DFT results

rev-vdW-DF2 gives Al diffusion in bulk Cu (remark: the same calculation in r2SCAN missed its lab check) a migration energy of the Al–vacancy pair on Cu sites of 0.70 eV.